HSE06 on r²SCAN geometries predicts that an extra Ni atom in amorphous Hf2Si2O5N2 (mean over cells' lowest sites) (remark: not checked against measurements; a learned potential made the glass) has a charge-state transition level (+1/+2) referenced to the VBM of 2.15 eV, a charge-state transition level (0/+1) referenced to the VBM of 2.89 eV and an acceptor ionization energy (−1/0) of 3.52 eV.